| formula | system | functional | remark | lower limit of log10 of the uptake rate on Cu(111) over that on hydroxylated cristobalite (150 °C) | lower limit of log10 of the uptake rate on Cu(111) over that on hydroxylated cristobalite (250 °C) | lower limit of log10 of the uptake rate on Cu(111) over that on hydroxylated cristobalite (350 °C) | upper limit of log10 of the uptake rate on Cu(111) over that on hydroxylated cristobalite (150 °C) | upper limit of log10 of the uptake rate on Cu(111) over that on hydroxylated cristobalite (250 °C) | upper limit of log10 of the uptake rate on Cu(111) over that on hydroxylated cristobalite (350 °C) |
|---|---|---|---|---|---|---|---|---|---|
| bare Cu(111) versus α-cristobalite SiO2(101) with 4.9 single silanols per nm² | initial uptake of methoxo(methyl)bis(methylcyclopentadienyl)hafnium with no inhibitor, at 10 Pa precursor | transition-state theory on r2SCAN+rVV10 (no better than guessing on published processes) | this method missed its lab check on sticking probabilities; first steps on ideal surfaces, not a film's selectivity; the limits are for a further step that takes 1 s or no time; this approach missed its lab check on selectivity; uptake on Cu(111) may be too high | -5.1 | -4.4 | -3.5 | 0.1 | 0.6 | 0.8 |